First-principles data

MoSi2-type FeAl2 (I4/mmm) by DFT (r2SCAN) => net spin moment 0.00 μ_B/atom
Mo3N4 (P63mc) by DFT (r2SCAN) => mean atomic volume 10.9 Å³ per atom
Na3VSe4 (I-42d), Ag(i) defect by r²SCAN+rVV10 (remark: may include the filling of a band) => binding energy for single-Ag insertion -0.59 eV
Pt2In3 (11-20) surface (P-3m1) by DFT (r2SCAN) => E_vac − E_F 4.57 eV
CaCuMg14O16 (Pmmm) by r²SCAN+U+rVV10 => shear modulus 122 GPa, Young's modulus of elasticity 295 GPa
Sc7As3Se (P3m1) by DFT (r2SCAN) (remark: the magnetic order is undecided) => maximum local magnetic moment 0.26 Bohr magnetons, μ_0M_s 0.05 T, Fermi-level spin polarization magnitude 15 %, energy of the lowest non-ferromagnetic order relative to the ferromagnetic state 0.0 meV per magnetic atom
Na2TiTeO6 (R3) by DFT (r2SCAN) => ΔE_f -2.13 eV atom⁻¹
NiIrSn2 (Pnnm) by r²SCAN+rVV10 => mean atomic volume 18.2 Å³ per atom
LiGdAg3Ir3(SO4)8 (C2) by DFT (r2SCAN) => ΔE_f -1.34 eV atom⁻¹
Fe2OsAlGe2 (I4mm) by DFT (r2SCAN) => ΔE_f -0.09 eV atom⁻¹
Ni7Zn4Te2 (P4mm) by a learned potential, on slabs that it relaxed and DFT didn't => weighted surface energy ⟨γ⟩ from the Wulff construction (slabs optimised with an ML potential, not with DFT) 1.08 J/m2, Wulff area fraction of the main facet family from slabs relaxed with a machine-learning potential but not with DFT 49 %, flatness of the Wulff construction from slabs optimized with a machine-learned interatomic potential and not with DFT 2.28, Wulff shape elongation (MLIP-relaxed slabs, no DFT relaxation) 1, sphericity of the equilibrium crystal shape from slabs relaxed with a machine-learning potential rather than DFT 0.83
MnZrN (P4/nmm) by DFT (r2SCAN) => ΔE_f -1.23 eV atom⁻¹